third intermediate in the aqueous cleavage of the Si-N bond of Si(NH2)F2-NH2 (a cluster model of silicon nitride) by HF2⁻, 3 further explicit waters, etchant at 1 mol/L, associative path; at this point: adduct | B3LYP-D4/C-PCM | length of the Si–N bond to the leaving group: 1.980 angstrom
CH2CHC_ads → CHCHC_ads + H_ads on silicon-terminated NiSi2(111) | optB88-vdW//rev-vdW-DF2 (remark: the same calculation in rev-vdW-DF2 missed its lab check) | activation energy from the adsorbed reactant: 1.42 eV
disordered RuO2 layer on Ru(0001), with 3.8 OH per nm² (a model of ruthenium's native oxide), reaction Ru(tmm)(CO)3 → Ru(tmm)(CO)2* + CO (Ru(tmm)(CO)3 = tricarbonyl(trimethylenemethane)ruthenium) at a full inhibitor layer of butanethiol (bound by BuSH + OH* → C4H9S* + H2O; 3.8 per nm²), less one molecule per cell,, 1.57 nm² cell | rev-vdW-DF2//r2SCAN+rVV10 (remark: not checked against measurements; its electronic state is in doubt; one patch of a glass that a learned potential made; the reference layer relaxed to a lower form) | reaction energy before product desorption, relative to the separated reactants: 0.78 eV | E(separated products) − E(separated reactants): 2.05 eV
methylated amorphous SiO2 (a model of SiOCH), with 2.8 Si-CH3 and 1.4 OH per nm², reaction [C4H12NSi]* + Ru(PhEt)(Et-chd) → [C4H12NSi]Ru(PhEt)* + Et-chd (Ru(PhEt)(Et-chd) = (1-ethyl-1,4-cyclohexadiene)(ethylbenzene)ruthenium) at a full inhibitor layer of bis(dimethylamino)dimethylsilane (bound by SiMe2(NMe2)2 + H* → SiC4H12N* + C2H7N; 0.7 per nm²), 1.45 nm² cell | optB88-vdW//r2SCAN+rVV10 (remark: not checked against measurements; one patch of a glass that a learned potential made; other bonds change too; the slab may have a lower form) | E(separated products) − E(separated reactants): 1.57 eV
NiSi2(111)/3C-SiC(111) coincidence interface (Si/Si termination) containing interstitial C, one solute atom per 1.13 nm², with SiC strained 2.9% and 2.9% to fit a 9:13 surface-cell match at 13.9° rotation | r2SCAN (remark: this method missed its lab check; an idealized interface, with no sites tried inside the SiC; the conductor would break within itself first) | Rice-Wang strengthening energy per solute atom (positive = strengthening, negative = embrittling), solute remaining on the NiSi2 surface: 0.35 eV | solute-induced change in the work of separation per unit area, with the solute left on the NiSi2 fracture surface: 0.05 J m-2
O-vacancy defect in low-density a-InGaZnO4 (4.75 g cm⁻³), 168-atom cell, configuration 1 | DD-PBE0 + transition-state theory with r2SCAN prefactors (remark: a learned potential made the glass; not checked against measurements) | log10 of the defect diffusion coefficient in cm²/s at 100 °C, with the Fermi level at the CBM and trapping at charge 0: -47.9 | log10 of the defect diffusion coefficient in cm²/s at 200 °C, with the Fermi level at the CBM and trapping at charge 0: -38.0 | log10 of the defect diffusion coefficient in cm²/s at 300 °C, with the Fermi level at the CBM and trapping at charge 0: -31.6 | log10 of the defect diffusion coefficient in cm²/s at 400 °C, with the Fermi level at the CBM and trapping at charge 0: -27.1
amorphous WO3, OH coverage 4.1 nm⁻² (native WOx model), reaction [C4H12NSi]H* + MoO2Cl2 → [C4H12NSi]MoO2Cl* + HCl at a full inhibitor layer of bis(dimethylamino)dimethylsilane (bound by SiMe2(NMe2)2 + 2 H* → SiC4H13N* + C2H7N; 2.0 per nm²), 1.46 nm² surface unit cell, gas-phase pressure of 10 Pa | transition-state theory on r2SCAN+rVV10 (remark: not checked against measurements; a product has no bond to the surface, and might desorb; from a constrained structure, not a true saddle; one patch of a glass that a learned potential made; other bonds change too; the reference layer relaxed to a lower form; with estimated vibrations) | log10 of the rate constant of the reverse reaction in s⁻¹ at 400 °C: 9.0
Y3In5 (Cmcm), r²SCAN geometry, b < a < c setting | r2SCAN | specific Sharvin conductance, (001) plane: 0.335 ×10¹⁵ S/m² | specific Sharvin conductance, (100) plane: 0.348 ×10¹⁵ S/m² | specific Sharvin conductance, (010) plane: 0.265 ×10¹⁵ S/m² | specific Sharvin conductance, (110) plane: 0.302 ×10¹⁵ S/m² | specific Sharvin conductance, (101) plane: 0.331 ×10¹⁵ S/m² | specific Sharvin conductance, (011) plane: 0.303 ×10¹⁵ S/m²
sinoite (Si2N2O), complex formed by an oxygen vacancy and carbon on the nitrogen site (V_O–C_N), charge +1, atom: C with 3 Si at 1.67 to 1.77 Å, part of the defect | HSE06 ΔSCF on r2SCAN geometries (remark: such values missed their lab check) | ΔE_B(C 1s) relative to C_N (q = -1): 2.10 eV
wurtzite GaN (P63mc), complex formed by a hydrogen interstitial defect and scandium on the gallium site (H_i–Sc_Ga), M_tot = 1 μ_B at q = 0, M_tot = 0 μ_B at q = -1 | r2SCAN (remark: one charge is never the lowest (negative U); the pair isn't bound at some charges; such barriers missed their lab check, and real ones can be far lower) | classical activation energy for electron capture at charge 0, from the CC diagram: 0.03 eV | activation barrier for capture of an electron at charge 0, Marcus model: 0.07 eV | Marcus-theory energy barrier to hole capture, initial charge -1: 0.03 eV
gaseous HfF4(py), name: tetrafluoro(pyridine)hafnium | binary-encounter-Bethe (BEB) theory on Hartree-Fock orbitals with an ωB97M-V threshold (remark: not checked against measurements; Hartree-Fock's electronic state may differ from DFT's) | total EI cross section (100 eV): 17.2 Å² | total EI cross section (200 eV): 15.0 Å² | total EI cross section (500 eV): 9.53 Å² | total EI cross section (1000 eV): 5.97 Å²
gas-phase ion-pair formation e⁻ + SbHMe2 → SbMe2⁺ + H⁻ + e⁻ | ωB97M-V//ωB97X-D3(BJ) (remark: not checked against measurements) | thermodynamic energy threshold E_thr at 0 K: 9.50 eV